DFT results

## CuFeOSe (P3m1), (11-20) surface plane, d_slab = 3.5 Å
revPBE results
remark: not the ground state
net magnetic moment μ: 0.93 Bohr magnetons per atom

## MgSc2Ga2 (P4/mbm), (100) surface plane, d_slab = 3.6 Å
r2SCAN+rVV10 results
DOS within ~0.2 eV of EF: 1.157 states/eV per atom

## YSc2N3 (P-3m1), V(Y)^× defect, supercell size: 24 atoms
DFT-PBEsol results
DOS within ~0.4 eV of EF: 0.353 states/eV per atom

## ScInAl2O6 (R3), Sn substituting for Al (site 1 of 2), 1 in 8
DFT-PBE results
theoretical largest spacing between adjacent energy levels near the Fermi level: 2.894 eV
theoretical ε(lowest unoccupied) − ε(highest occupied): 0.000 eV

## rocksalt ScN (Fm-3m), (001) surface plane, d_slab = 9.0 Å
DFT-PBE results
remark: doubtful: the gap is so narrow that the bands may be crossed or inverted
theoretical band gap: 0.10 eV
measured: bulk ScN (Fm-3m): band gap = 0.9 eV

## WSTe (P63mc), 2D sheet, 1-layer slab
PBE+D3(BJ) results
remark: doubtful
electron affinity (EA): 3.01 eV

## fcc Au
DFT-PBE results
remark: doubtful
DOS within ~0.4 eV of EF: 0.353 states/eV per atom

## Hf3Si2 (P4/mbm), (100) surface, 14.0 Å film
SevenNet-0 (machine-learned potential) results
surface energy σ: 2.36 J/m²

## Bi3SbTe6, Sb(Te)^× defect (site 1 of 6) in a sheet, supercell size: 20 atoms
DFT-PBE results
remark: doubtful
electron work function: 5.25 eV

## Ti2GeSi3 (P2/c), (010) surface plane, d_slab = 8.3 Å
PET-OMAD-S (machine-learned potential) results
surface energy σ: 1.73 J/m²

## GeSi5 (Imm2), (100) surface plane, d_slab = 5.8 Å, hydrogen termination
DFT-PBE results
electron affinity (EA): 3.34 eV

## AlB2-type TiB2 (P6/mmm), O(i)^× defect, in the boron-rich limit, using a cell of 24 atoms
MS2 results
remark: doubtful: it includes the strain energy of another functional's geometry
energy of formation: 2.46 eV

## NiSi2 (Fm-3m), (111) surface plane, d_slab = 12.4 Å
DFT (LDA) results
DOS within ~0.2 eV of EF: 0.308 states/eV per atom

## SnPbSSe (P3m1), (11-20) surface, 8.1 Å film
WC results
remark: doubtful: the cells may differ in a second way, such as a distortion that only some of them made, so their differences needn't come from the stated change
theoretical band gap: 0.61 eV

## delta-GaSe (P63mc), sheet, 3 layers
r2SCAN+D3(BJ)-ATM results
harmonic mean of the directional hole effective masses: 2.062 m_e

## AlInGa2O6 (R3)
DFT-PBE results
harmonic mean of the directional hole effective masses: 1.669 m_e
Hill-averaged shear modulus GH: 85.84 GPa
VRH-averaged elastic modulus E: 222.9 GPa
C11: 341.4 GPa
C12: 149.0 GPa
C13: 100.4 GPa

## CuO (P42/mmc), (101) surface plane, d_slab = 7.6 Å
DFT-PBEsol results
surface energy σ: 0.74 J/m²

## TiSnS3Se (P3m1), S(i)^× defect, 24-atom supercell, elemental reference states
r2SCAN+rVV10 results
remark: doubtful: it includes the strain energy of another functional's geometry
energy of formation: 2.19 eV

## HfSn2GeO8 (Imm2), V(O)^× defect (site 2 of 4), 36-atom supercell, elemental reference states
DFT (r2SCAN) results
energy of formation: 4.82 eV

## InAlAsSb (R3m), (11-20) surface plane, d_slab = 6.5 Å
DFT-PBEsol results
surface energy σ: 0.51 J/m²

## Lu2O3 (P-3m1), (0001) surface, 16.9 Å film
HSE06@PBE results
electron affinity (EA): 2.09 eV
measured: Lu2O3 (Ia-3): electron affinity = 2 eV

## Ti3Co4Al5 (Pm), neutral Al-on-Ti antisite (site 2 of 3), 24-atom cell, from the pure elements
AM05 results
remark: doubtful: it includes the strain energy of another functional's geometry
energy of formation: 0.68 eV

## Te2GeO6 (P21/c), Cl(O) defect (site 2 of 3), 1 out of 24
hybrid DFT (HSE06) results
theoretical largest spacing between adjacent energy levels near the Fermi level: 1.946 eV
theoretical ε(lowest unoccupied) − ε(highest occupied): 1.921 eV
net μ_spin per cell: 1 Bohr magnetons
maximum local spin moment: 0.133 Bohr magnetons

## SnGeSi8C10 (P1)
hybrid DFT (HSE06) results
theoretical band gap: 2.17 eV